Simulation summary

At the HSE06 on r²SCAN geometries level, an In atom (with a share of the trapped electrons; neighbours O at 2.04, 2.12, 2.16, 2.29 and 2.52 Å; nearest metal In at 2.85 Å; 4.98 Å from the defect) at interstitial H (charge -1; as a hydroxyl; nearest metals Ga at 2.7 Å, In at 2.8 Å, In at 2.8 Å, Zn at 2.9 Å and In at 2.9 Å) in amorphous InGaZnO4 (remark: such values missed their lab check, which had only other elements; a learned potential made the glass; it may ionize in a larger cell; metals trap two of the electrons, and in HSE06 such forms are almost never as stable as charge +1) shows a quadrupole coupling C_Q of ¹¹⁵In of -261 MHz and a field-gradient asymmetry η of 0.32.